{"formula": "amorphous oxide with a metal composition of In:Ga:Zn = 2:3:1", "case": "Ga atom (neighbours O at 1.83, 1.84 and 1.91 Å; nearest metal Zn at 3.12 Å; 1.85 Å from the defect) with the most spin in its sphere at an O vacancy (charge +1; the missing O was bonded to 2 Ga and 1 Zn; nearest metals Ga at 1.8 Å, Zn at 2.0 Å, In at 2.5 Å, Ga at 3.0 Å and Zn at 3.2 Å)", "xc": "LAK on r²SCAN geometries", "remark": "a learned potential made the glass; it may ionize in a larger cell; this form is never the stable one in HSE06", "s-channel spin population in the atom's projector augmented-wave sphere [electrons]": 0.110, "on-site p spin magnetisation within the PAW radius [electrons]": 0.091, "d spin density integrated over the atom's PAW sphere [electrons]": 0.005}
{"formula": "HfZrO4", "sg": "Pc", "case": "pair made of a substitutional scandium impurity at the hafnium site and the hydrogen interstitial (Sc(Hf)–H(i)), polar orthorhombic phase, Hf and Zr in alternate (001) planes, charge -2, C1 symmetry, local vibrational mode: the highest of 3", "xc": "HSE06 at r²SCAN's lattice", "ω_harm [1/cm]": 1542}
{"formula": "VSi2", "sg": "P6222", "case": "isolated [2-1-10] wire in vacuum, 0.46 nm in diameter,, wire stoichiometry V2Si4, 6 atoms in the 1D unit cell", "xc": "RPBE on rescaled r²SCAN geometries", "remark": "not checked against measurements", "energy per atom relative to the bulk crystal at 0 K [eV per atom]": 1.173, "(E − E_bulk)/A at 0 K (A the nominal surface area) [J m⁻²]": 1.69}
{"formula": "InGaZnO4", "sg": "P2/m", "case": "Co on Ga's site, with its cations ordered, in its lowest form at each charge", "xc": "r²SCAN", "remark": "not checked against measurements", "V_rel (q = 0) [Å3]": 0.3}
{"formula": "GeCl2⁻ formation through loss of neutral CO in DEA to gaseous GeCl2(CO)", "xc": "CCSD(T)//ωB97X-D3(BJ)", "remark": "not checked against measurements", "0 K thermochemical threshold energy [eV]": -1.34}
{"formula": "a shorted capacitor of wurtzite Al0.67Sc0.33N (0001) between Al(111) electrodes", "case": "8 cation planes thick, ordered alloy with zigzag chains of the rarer cation, fcc Al strained to fit the film, abrupt single-domain model, with 1 N added for each outermost cation at its top interface, polarized away from the top interface", "xc": "TASK on r²SCAN+rVV10 geometries", "remark": "not checked against measurements; an electrode reconstructed", "internal electric field along the film normal (positive along the polarization) [MV/cm]": -3.5}
{"formula": "alpha-Ge", "case": "gold interstitial (Au(i)), +1 charge state, 1 × 10²⁰ defects per cm³, excluding phonon scattering by free carriers", "xc": "PBEsol (partly with r²SCAN force constants) + T-matrix and Boltzmann transport", "remark": "the same calculation in r2SCAN missed its lab check on dopants that give free carriers; the host's gap nearly or wholly closes in this functional; rough, as an atom is too loosely held to be harmonic; sensitive to a small gap between the defect's levels", "lattice thermal conductivity reduction at 300 K [%]": 57, "defect contribution to the thermal resistivity at 300 K [m K/kW]": 26}
{"formula": "V_O in an a-HfO2 stack with W(110) electrodes on both sides and 6.2 excess O/nm²", "case": "within the amorphous HfO2 layer, d = 3.6 Å from the electrode's outermost plane, interface 2, 4 Hf neighbours, 8.8×10¹³ cm^-2", "xc": "r²SCAN", "remark": "one site in one model; only its sign was checked against measurements", "electron injection barrier shift (positive = EWF increase) [eV]": 0.04}
{"formula": "gas-phase DI channel e⁻ + AlCl2(OSiH3) → 2e⁻ + AlCl(OSiH3)⁺ + Cl", "xc": "PBE0-D3(BJ)//ωB97X-D3(BJ)", "remark": "not checked against measurements", "0 K thermochemical threshold energy [eV]": 12.43}
{"formula": "OH-terminated amorphous Al2O3 (7.2 OH nm⁻²)", "case": "Mo(CO)6 adsorbed on a full inhibitor layer of pivalic acid (bound by tBuCOOH + OH* → C5H9O2* + H2O; 3.6 per nm²), slab cell with a surface area of 1.11 nm²", "xc": "r²SCAN+rVV10", "remark": "not checked against measurements; one patch of a glass that a learned potential made; the slab has a lower form", "E_ads of the molecule (negative = bound) [eV]": -0.37}
{"formula": "reaction CH4* → CH3* + H* on Rh(111) precovered with 7.9 CH3 per nm²", "case": "lateral cell area: 1.01 nm²", "xc": "harmonic transition-state theory on rev-vdW-DF2", "remark": "this method missed its lab check on clean surfaces' barriers; the layer rearranges into a higher form than its reference, and a lower one may exist; the barrier may be too high, as the path starts above the reactants' lowest state; the search may have missed a lower arrangement of the layer", "base-10 logarithm of the per-site reverse rate constant in s⁻¹ at 300 °C and unit coverages": 10.5}
{"formula": "clean monoclinic HfO2(001) surface", "case": "etch step *HfBr2 + HBr(g) → *HfBr2-Br + H (on 1 O) (HBr splitting its H-Br bond; once the site has reacted with 2 HBr), A = 1.06 nm² per surface cell", "xc": "rev-vdW-DF2//r²SCAN+rVV10", "remark": "not checked against measurements; other bonds change too; the product isn't quite the equation's; the surface is metastable, as it has a lower form", "reverse activation barrier, Ea,rev [eV]": 0.98}
{"formula": "LaNiO3(001)/Pca2_1-HfO2(001)/LaNiO3(001) heterostructure in short circuit with LaO electrode termination at both interfaces", "case": "8 cation planes thick, cubic perovskite LaNiO3 strained to fit the film, abrupt single-domain model, polarization counted from cubic fluorite", "xc": "PBEsol on r²SCAN+rVV10 geometries", "remark": "not checked against measurements; the electrode is strained by up to 6.6%; an electrode reconstructed", "internal electric field along the film normal (positive along the polarization) [MV/cm]": -1.6}
{"formula": "hydroxylated monoclinic ZrO2(-111) with 4.5 bridging OH nm⁻²", "case": "reaction O-H* + MoO2Cl2 → O-MoO2Cl* + HCl at a full inhibitor layer of acetylacetone (enol) (bound by Hacac + OH* → C5H7O2* + H2O; 3.0 per nm²), surface cell area 1.33 nm², p = 10 Pa", "xc": "transition-state theory on ωB97M-V//r²SCAN+rVV10", "remark": "not checked against measurements; with estimated vibrations", "lg(r_net / s⁻¹) per site, competing pathways excluded, T = 250 °C": -4.5, "lg(r_net / s⁻¹) per site, competing pathways excluded, T = 400 °C": -3.8, "lg(r_net / s⁻¹) per site, competing pathways excluded, T = 550 °C": -3.4}
{"formula": "HF surface species on C54-TiSi2(131) with Si and Ti in the outermost layer (axis lengths a < b < c)", "xc": "RPBE//rev-vdW-DF2", "remark": "the same calculation in rev-vdW-DF2 missed its lab check on binding energies", "G_ads (harmonic), 10 Pa, 200 °C [eV]": 0.50, "G_ads (harmonic), 10 Pa, 300 °C [eV]": 0.72, "G_ads (harmonic), 10 Pa, 400 °C [eV]": 0.93}
{"formula": "TiRuSi", "sg": "Ima2", "case": "at the r2SCAN equilibrium geometry, lattice constants ordered c < a < b", "xc": "r²SCAN", "mean Fermi velocity vF [×10⁵ m/s]": 2.86}
{"formula": "the gas-phase ligand exchange NbF5 + TiCl4 → NbClF4 + TiCl3F", "xc": "collision-limit rate theory on PBE0-D3(BJ)//ωB97X-D3(BJ)", "remark": "not checked against measurements; no saddle was found, and the real rate may be far lower; one step's saddle wasn't found in DFT", "log10 k∞ at 100 °C (upper limit, k∞ in cm³ molecule⁻¹ s⁻¹)": -9.8, "log10 k∞ at 200 °C (upper limit, k∞ in cm³ molecule⁻¹ s⁻¹)": -9.7, "log10 k∞ at 300 °C (upper limit, k∞ in cm³ molecule⁻¹ s⁻¹)": -9.6, "log10 k∞ at 400 °C (upper limit, k∞ in cm³ molecule⁻¹ s⁻¹)": -9.6}
{"formula": "gas-phase dissociative electron attachment e⁻ + BMe → B⁻ + CH3", "xc": "ωB97M-V//ωB97X-D3(BJ)", "remark": "not checked against measurements", "0 K thermochemical threshold energy [eV]": 3.73}
{"formula": "reaction MoOCl4* + Si* → MoOCl3* + SiCl* on the Mo(321) surface", "xc": "RPBE//rev-vdW-DF2", "remark": "this method puts whole depositions too far uphill", "ΔE_rxn (species adsorbed separately) [eV]": -0.49}
{"formula": "OH-terminated amorphous SiO2 (4.1 OH nm⁻²)", "case": "reaction O-H* + HfCp(NMe2)3 → O-Hf(C5H5)(NMe2)2* + HNMe2 (HfCp(NMe2)3 = (cyclopentadienyl)tris(dimethylamido)hafnium) at a full inhibitor layer of trimethoxy(propyl)silane (bound by Si(nPr)(OMe)3 + H* → SiC5H13O2* + CH4O; 2.8 per nm²), less one molecule per cell,, slab cell with a surface area of 1.45 nm²", "xc": "optB88-vdW//r²SCAN+rVV10", "remark": "not checked against measurements; one patch of a glass that a learned potential made; the slab has a lower form", "net reaction energy with reactants and products at infinite separation [eV]": -0.84}
{"formula": "solid Al(iPr-amd)3", "case": "molecular crystal, space group R3, 1 formula unit per primitive cell, hypothetical packing copied from the In analogue, an ordered model of a disordered crystal", "xc": "r²SCAN+rVV10//rev-vdW-DF2", "remark": "the same calculation in rev-vdW-DF2 missed its lab check on differences between like compounds", "static energy of sublimation ΔE_sub, phonons and molecular vibrations excluded [kJ/mol]": 152.8, "ΔH_sub(298 K) [kJ/mol]": 149.3}
{"formula": "amorphous oxide with a metal composition of In:Ga:Zn = 4:2:3", "case": "In atom (bonded to 6 O at 2.02 to 2.39 Å), defect-free, melt-quenched sample 4", "xc": "r²SCAN", "remark": "such values missed their lab check, which had only other elements; a learned potential made the glass", "indium-115 quadrupolar coupling C_Q [MHz]": 199, "asymmetry ηQ of the quadrupole coupling tensor": 0.51}
{"formula": "gas-phase dissociative ionization e⁻ + GeHMeCl2 → GeHMeCl + Cl⁺ + 2 e⁻", "xc": "ωB97M-V//ωB97X-D3(BJ)", "remark": "not checked against measurements", "0 K thermochemical threshold energy [eV]": 17.17}
{"formula": "bond scission in a free Ni(CO)3(PH3) molecule to form Ni(CO)2(PH3) and CO", "xc": "PBE0-D3(BJ)//ωB97X-D3(BJ)", "remark": "not checked against measurements", "0 K bond dissociation energy [eV]": 1.24}
{"formula": "BaCu2Ga", "sg": "R-3m", "xc": "PBEsol + Boltzmann transport with electron-phonon scattering", "remark": "the same calculation in r2SCAN missed its lab check", "electrical resistivity due to phonon scattering at 295 K, current along a [uOhm cm]": 16.6, "c-axis phonon-limited resistivity at 295 K [uOhm cm]": 101, "phonon-limited electrical resistivity at 295 K from the direction-averaged conductivity [uOhm cm]": 23.0, "phonon-limited electron mean free path at 295 K, calculated as ρλ divided by the phonon-limited resistivity [nm]": 5.46}
{"formula": "4H-SiC", "case": "pair made of a substitutional arsenic impurity at the silicon site and the oxygen interstitial (As(Si)–O(i)), 4H polytype, charge 0, spin 1/2, on the quasi-cubic site of Si, about C1 symmetry, nucleus: C with 4 Si at 1.89 Å, 3.51 Å from the atom with the most spin", "xc": "r²SCAN on HSE06 geometries", "remark": "this charge is never the stable one; probably depends on the cell's size", "net spin within the atom's Voronoi cell [electrons]": 0.006}
{"formula": "Ru(0001) slab with an ordered (2×2) overlayer of O adatoms in threefold hcp positions (¼ monolayer)", "case": "C atom (bonded to 3 H and C; one of 3 alike) of intact adsorbed NEt3, adsorbed at an areal density of 0.99/nm²", "xc": "RPBE ΔSCF on r²SCAN+rVV10 geometries", "remark": "its lab check passed, but had no case like this; the hole is probably overscreened in this small cell", "binding energy Eb of the carbon 1s level with respect to the Fermi energy after calibration to one experimental line [eV]": 285.11}
{"formula": "non-crystalline Si3N4 with 4.3 surface NH2 and 4.3 surface NH per square nanometer", "case": "reaction N-H* + MoCl5 → N-MoCl4* + HCl at a full inhibitor layer of hexafluoroacetylacetone (enol) (bound by Hhfac + NH2* → C5HO2F6* + NH3; 1.7 per nm²), less one molecule per cell,, slab cell with a surface area of 1.16 nm²", "xc": "rev-vdW-DF2//r²SCAN+rVV10", "remark": "not checked against measurements; its edge-sharing tetrahedra may be unusually reactive; one patch of a glass that a learned potential made; the slab has a lower form", "apparent barrier (transition state vs. separated reactants) [eV]": 0.00, "surface reaction barrier starting from the adsorbed state [eV]": 1.09, "change in transition-state energy on inhibition, inhibited minus uninhibited, most favourable site on each surface [eV]": 0.84, "reaction energy to the adsorbed products, relative to the separated reactants [eV]": -0.47, "net reaction energy with reactants and products at infinite separation [eV]": -0.31}
{"formula": "clean (110) facet of W", "case": "reaction CoCp(CO)2 → C7H4CoO2* + H* (by C-H scission; CoCp(CO)2 = dicarbonyl(cyclopentadienyl)cobalt), slab cell with a surface area of 1.13 nm²", "xc": "rev-vdW-DF2//r²SCAN+rVV10", "remark": "r2SCAN+rVV10 missed its lab check on barriers; the adsorbed molecule has a nearly broken bond", "surface reaction barrier starting from the adsorbed state [eV]": 0.93}
{"formula": "antipolar orthorhombic (Pbca) HfO2 with Zr on 25% of the cation sites, with the dopants filling adjacent cation planes in turn, normal to the polar phase's c axis", "case": "Hf24Zr8O64 periodic cell, no epitaxial constraint, relaxed lattice", "xc": "HSE06 on r²SCAN+rVV10 geometries", "remark": "not checked against measurements", "HOMO energy relative to the polar Pca2_1 phase, anion-aligned [eV]": -0.12, "E_CBM − E_CBM(polar Pca21 phase), aligned at the anions [eV]": -0.14}
{"formula": "an isolated pair of neutral He and Bi atoms", "case": "lowest electronic state found, positive if the Bi end is positive", "xc": "scalar-relativistic r²SCAN", "μ at 0.8 Å separation [D]": -1.95, "μ at 0.9 Å separation [D]": -1.97, "μ at 1 Å separation [D]": -1.80, "μ at 1.1 Å separation [D]": -1.60, "μ at 1.2 Å separation [D]": -1.40, "μ at 1.3 Å separation [D]": -1.23}
{"formula": "Co", "sg": "P63/mmc", "case": "boron interstitial (B(i)), FM, lowest-energy site, B coordinated by 6 Co", "xc": "RPBE", "B Bader charge [e]": -0.28, "V_Bader(B) [Å3]": 6.6, "local magnetic moment on B [μB]": 0.12, "net magnetic moment change vs. the perfect lattice [μB]": -1.8}